First-principles data

ωB97M-V//ωB97X-D3(BJ) gives gaseous MnI(CO)2 (name: dicarbonyliodomanganese) a change in cation energy upon geometry optimization from the neutral structure of -0.52 eV.
DFT-LDA predicts that monoclinic (P21/c) ZrO2 with Te on 12.5% of the cation sites (stress-free, one quasi-random Zr28Te4O64 cell) has an εr^S (static, mean) of 23.3, a lowest principal clamped static permittivity ε^S of 19.8, an intermediate principal static dielectric constant (strain-clamped) of 24.0 and a maximum principal static dielectric constant, strain-clamped of 26.1.
GGA-PBEsol gives a single W adatom on Ru(0001) with In in a quarter of its top layer (remark: the added element's arrangement is assumed) a distance to the closest Ru atom at the energetically most favorable site of 2.33 angstrom, a zad − z_top(clean) at the lowest-energy site of 1.01 angstrom, a Bader charge in the ground-state adsorption site of 0.41 e and a size of the adatom's Hirshfeld spin moment at its lowest-energy binding site of 0.00 μB.
r2SCAN+rVV10 predicts that polar orthorhombic (Pca21) HfO₂ with Ni on 3.12% of the cation sites and compensating vacancies on 1.56% of the O sites (fully relaxed, single Hf₃₁NiO₆₃ SQS) has a volume per cation of 33.12 Å³, an average anion off-centering along the polar direction, relative to the fluorite sites of 0.270 angstrom and a net spin moment per supercell from a spin-parallel start of 2 μB.
HISS predicts that a singly coordinated O bonded to one Hf near the a-HfO₂/monolayer WS₂ interface (1.4 Å into the amorphous HfO2 from interface 1, total charge 0, reaction: O-H + H′2 → O-H′ + HH′) (remark: one path at one site in one model; not checked against measurements) has a forward activation energy of 1.82 eV, a reverse activation energy of 1.75 eV and a reaction energy ΔEr (EFS − EIS) of 0.07 eV.
RPBE//r2SCAN+rVV10 gives the etch step (*O)3Si(OCH3) + H2O(g) → (*O)3Si(OH) + CH3OH(g) (H2O replacing OCH3) on (101) surface of α-cristobalite SiO₂ with a single-silanol density of 4.9 nm⁻² (supercell cross-section 1.63 nm²) (remark: not checked against measurements) an energy change on adsorption of the intact reactant (negative if bound) of -0.35 eV, an overall reaction energy (isolated reactants to isolated products) of -0.11 eV, a reaction energy from separated reactants to separated products at the most favorable site found of -0.09 eV, an energy change on forming the adsorbed products from the separated reactants of -0.34 eV and a desorption energy of the gas-phase product of 0.23 eV.
GGA-PBEsol predicts that La on Hf's site in a stack of monoclinic HfO2(010) between Pt(111) electrodes (2.3 Å from the electrode's outer plane at interface 1, at a site bonded to 7 O, 9.4×10¹³ per cm²) (remark: one site in one model; includes another atom's leaving its site) has a defect-to-electrode electron transfer (Bader charge analysis) of -0.49 and a net Bader charge of the La atom of 1.95 e.
a collision-limit estimate on CCSD(T)//PBE0-D3(BJ) gives the gas-phase reaction TiH → Ti + H (remark: not checked against measurements; a ground state's spin is unsure; a large T1 diagnostic) an upper-bound log10 k(p→∞) at 200 °C, with k in s⁻¹ of -8.1, an upper-bound log10 k(p→∞) at 300 °C, with k in s⁻¹ of -4.1 and an upper-bound log10 k(p→∞) at 400 °C, with k in s⁻¹ of -1.2.
r2SCAN meta-GGA predicts that V_O + 2 F near the a-HfO₂/a-SiO₂ interface (distance from interface 1 into the amorphous HfO₂: 0.3 Å) (remark: one site in one model; a lower structure may be missing; not checked against measurements) has an Eb relative to 2 free F atoms (positive if bound), EF at the VBM of a-HfO₂ of 6.54 eV and a total binding energy with respect to 2 isolated F atoms (positive = stable), Fermi level at the middle of the a-HfO₂ band gap of 10.99 eV.
DD-r2SCAN predicts that Te_O in monoclinic hafnium dioxide (O site with Hf coordination number 3 and average bond distance 2.08 Å, supercell moment 1 μB for charge +3, 0 μB for charge +2, metastable atomic arrangement for charge +3) (remark: it has rearranged away from the named sites; one charge is never the lowest (negative U); the host also self-traps holes; such barriers missed their lab check, and real ones can be far lower) has a classical hole capture barrier at charge +2 from the configuration coordinate diagram of 0.52 eV and a Marcus hole-capture barrier, q = +2 of 0.40 eV.
transition-state theory on optB88-vdW//r2SCAN+rVV10 gives the reaction MoCl5 → MoCl4* + Cl* at a full inhibitor layer of pyrrole (bound by pyrrole + OH* → C4H4N* + H2O; 2.7 per nm²) on amorphous Al₂O₃ with 7.2 OH per 100 Å² of surface (cell footprint 1.11 nm², gas pressure set to 10 Pa) (remark: not checked against measurements; one patch of a glass that a learned potential made; the slab has a lower form; with estimated vibrations) a log10(k/s⁻¹) from the adsorbed state at 400 °C of 5.4.
binary-encounter-Bethe (BEB) theory on Hartree-Fock orbitals with an ωB97M-V threshold predicts that gaseous SnMe3(OAc) (name: (acetato)trimethyltin) (remark: not checked against measurements) has an electron-impact TICS at 70 eV of 19.1 Å², an electron-impact TICS at 100 eV of 18.8 Å², an electron-impact TICS at 200 eV of 15.1 Å², an electron-impact TICS at 500 eV of 8.92 Å² and an electron-impact TICS at 1000 eV of 5.43 Å².
GGA-PBEsol gives La,Nb-codoped polar orthorhombic HfO₂ (Pca2₁) with 6.25% La and 6.25% Nb on the cation sites (single-domain (001) epitaxial film at 0% in-plane biaxial strain, single Hf₂₈La₂Nb₂O₆₄ SQS, 1 ∥ long axis, 3 ∥ polarization defined relative to the fluorite phase) (remark: not checked against measurements) a stiffness tensor element c44 of 85 GPa, a stiffness tensor element c55 of 81 GPa and a stiffness tensor element c66 of 120 GPa.
LAK on r2SCAN geometries predicts that a Zn atom (neighbours O at 1.93, 1.97, 1.97 and 2.18 Å; nearest metal Ga at 2.92 Å; 3.25 Å from the defect) at an O vacancy (charge +1; the missing O was bonded to 2 Ga and 1 Zn; nearest metals Zn at 1.9 Å, Ga at 2.1 Å, Ga at 2.3 Å, Ga at 3.2 Å and Zn at 3.2 Å) in a-GaZnO (Ga:Zn = 1:1) (remark: not checked against measurements; a learned potential made the glass; it may ionize in a larger cell; the isotropic part lacks core polarization; this form is never the stable one in HSE06) has an A_iso(⁶⁷Zn) of 25.3 MHz, a smallest-magnitude principal value of the ⁶⁷Zn hyperfine tensor of 23.6 MHz, a principal value of A(⁶⁷Zn) with the second-largest magnitude of 24.8 MHz and a largest-magnitude principal value of the ⁶⁷Zn hyperfine tensor of 27.6 MHz.
CCSD(T)//PBE0-D3(BJ) predicts that the gas-phase reaction Ta(OMe)5 + H2O → Ta(OH)(OMe)4 + MeOH (remark: not checked against measurements) has a ΔrH(298 K) of 8.9 kJ mol⁻¹.
r2SCAN meta-GGA predicts that Sc substituting for B at the (111) coherent twin boundary in boron nitride (space group F-43m) (ortho-twin, in the 0 charge state) has a Bader charge of Sc at the site nearest the fault plane of 1.78 e, a dNN(Sc), site closest to fault plane of 1.876 angstrom, a net atomic charge of Sc from Bader analysis, far from the fault of 1.78 e, a nearest-neighbor distance of Sc far from the fault of 1.879 angstrom and a relaxation volume Ω_rel in the bulk-like region distant from the fault of 13.6 Å³.
ωB97M-V//ωB97X-D3(BJ) gives the gas-phase dissociation CuCp(C2Me2)⁺ → Cu(C2Me2)⁺ + Cp (C2Me2: 2-butyne) (remark: not checked against measurements) an energy of dissociation at 0 K of 2.23 eV.
optB88-vdW on rev-vdW-DF2 geometries predicts that an ordered monolayer of the carboxylic acid C12H24O2 (R-COOH → RCOO* + H*, R = undecyl, H* on a surface anion) on bare monoclinic WO3(001) (1.84 molecules per nm², 1 per cell) (remark: this kind of calculation missed its lab check; such changes were mostly too negative; protons moved, so the layer isn't quite the equation's product) has a Φ_coated − Φ_uncoated (step in E_vac at zero band bending) of -1.29 eV.
r2SCAN+rVV10 predicts that AlMe2Cl adsorbed on hydroxylated β-Ga2O3(010), with 5.8 terminal OH and 5.8 bridging OH per nm² (non-dissociative adsorption, θ = 0.73 nm⁻²) has a min. d(Al–O), adsorbate Al to surface O of 1.84 angstrom, a smallest H-acceptor separation among surface-donated O-H···Cl hydrogen bonds of 2.27 angstrom, a largest change in Al-Cl bond length on adsorption of 0.182 angstrom and a largest change in Al-C bond length on adsorption of 0.013 angstrom.
r2SCAN+rVV10 gives H2S adsorbed on bare Nb(110) (coverage 0.81 per nm², intact) (remark: this method missed its lab check; at best metastable, as a reacted form is lower in r2SCAN+rVV10) an E_ads (negative for stable adsorption) of -1.28 eV.
GGA-PBEsol gives the [1-11]-oriented step edge on the (110) face of moly disilicide (C11b structure, unreconstructed, one layer high, from the vicinal (4 3 -1) surface with terraces 13.7 Å wide, third lowest-energy edge termination in PBEsol at midway chemical potentials, whose least coordinated atom is Mo with 5 neighbours, with 1 fewer Si atom per period than the crystal and its terraces would have) (remark: such dipoles came out smaller than the few measured ones) an electric dipole moment of one repeat length of step (positive for work function change ΔΦ < 0) of 0.460 D.
r2SCAN meta-GGA predicts that Ce-alloyed polar Pca2₁ HfO₂ with Ce on 25% of cation sites (no applied stress, one quasirandom Hf₂₄Ce₈O₆₄ supercell, single-domain homogeneous reversal, Pbcm-mediated, O crossing from one side of the cation planes to the other) (remark: not checked against measurements) has an energy barrier for polarization reversal of 161.3 meV per formula unit, an energy of the polarization-reversed state with respect to the starting state, for a fixed dopant arrangement of 1.3 meV per formula unit and a switched charge density along c divided by two (Ps) of 76.5 μC/cm².
r2SCAN-D4//ωB97X-D3(BJ) gives gaseous LuMe2 (name: dimethyllutetium) (remark: not checked against measurements) a vertical ionisation energy (VIE) of 6.09 eV, an adiabatic ionisation potential (AIP) of 5.96 eV, a vertical electron affinity of 0.76 eV, an adiabatic EA of 0.80 eV and a vertical detachment energy (VDE) of the anion of 0.81 eV.
ωB97M-V/SMD//B3LYP-D4 predicts that water-induced Si–O bond scission in aqueous SiF₃-OSiF₃ (a molecular model of SiO₂) (in neat water with 3 additional explicit waters, associative route) (remark: this method missed its lab check; the change with temperature is unreliable) has an activation free energy at 80 °C (largest rise from the reactants or any earlier minimum, on or off the pathway) of 32.1 kJ mol⁻¹, a lg(k/s⁻¹) per bond from Eyring theory in pure H2O at 80 °C of 8.1, an activation free energy at 160 °C (largest rise from the reactants or any earlier minimum, on or off the pathway) of 40.6 kJ mol⁻¹ and a lg(k/s⁻¹) per bond from Eyring theory in pure H2O at 160 °C of 8.1.
r2SCAN+rVV10 predicts that rocksalt-structured GaN with 12.5% of its cation sites taken by Zn and 12.5% by Hf (fully relaxed, single Ga₃₆Zn₆Hf₆N₄₈ SQS) (remark: this method missed its lab check) has an energy relative to the wurtzite-type (B4) structure of 590.7 meV per formula unit.
B2GP-PLYP-D3(BJ)//ωB97X-D3(BJ) gives the gas-phase electron-impact dissociative ionization SiHCl₂I + e⁻ → H⁺ + SiCl₂I + 2e⁻ (remark: not checked against measurements) a 0 K thermochemical threshold energy of 17.23 eV.
scalar-relativistic LDA predicts that the isolated neutral Au–Tl diatomic system (lowest state found, head-on (180° c.m. scattering), c.m. energies) (remark: not checked against measurements) has a distance of closest approach at 300 eV of 1.057 angstrom, a distance of closest approach at 1000 eV of 0.802 angstrom and a distance of closest approach at 3000 eV of 0.602 angstrom.
r2SCAN meta-GGA predicts that Ga-doped Si₃Ge (P-4m2, 2.08% of Ge sites substituted, 2.5×10²⁰ cm⁻³) (ordered alloy, neutral dopants in a periodic supercell, undoped r2SCAN lattice parameters, without SOC) (remark: the same calculation in HSE06 missed its lab check) has a rigid-band optical mass of the undoped host at the same hole density of 0.317 m0 and an unscreened Drude plasma frequency of the pure host with equivalent rigid-band hole doping of 1.05 eV.
PBEsol + Landauer transport gives the bcc W(001) / 4 atomic planes of rock-salt TiN(001) / bcc W(001) junction (bottom-up, ≤ 2.9% lattice strain, aligned close-packed directions) (remark: the same calculation in r2SCAN missed its lab check on sharp joins of pure metals; an idealized interface) a specific resistance (resistance × area) of 6.03 fΩ m², an average probability of electron reflection of 86.3 % and a Landauer conductance per unit cross-sectional area of 0.1430 ×10¹⁵ S/m².
RPBE-D3//r2SCAN+rVV10 gives SiMe2(NMe2)2 adsorbed on a free sheet of graphene (non-dissociative adsorption, θ = 0.77 nm⁻²) (remark: not checked against measurements) an E_ads (negative for stable adsorption) of -0.53 eV.
r2SCAN meta-GGA gives an O atom (bonded to 1 In and 3 Zn; 3.66 Å from the defect) at an O vacancy (charge +2; the missing O was bonded to 2 Ga and 2 Zn; nearest metals Ga at 2.1 Å, Zn at 2.2 Å, Zn at 2.3 Å, Ga at 2.3 Å and In at 3.4 Å) in a-InGaZnO₄ (cooling rate 3 K/ps) (remark: not checked against measurements; a learned potential made the glass; without the cell's charged background, about 0.2 eV higher per unit of positive charge; with the core hole its sign may differ) an initial-state O 1s core-level binding energy shift relative to the O average in the defect-free film of -0.25 eV and a defect-induced initial-state shift in the O 1s binding energy of the same atom of 0.20 eV.
r2SCAN+rVV10 gives ZrO₂ in the tetragonal P42/nmc phase with 6.25% titanium substitution on the cation sublattice (fully relaxed, single Zr₃₀Ti₂O₆₄ SQS) an effective coordination number around Ti of 4.2, an average length of bonds to Ti of 1.890 angstrom, an effective coordination number around Zr of 6.6, an average length of bonds to Zr of 2.148 angstrom, an effective coordination number around O of 3.1 and an average length of bonds to O of 2.127 angstrom.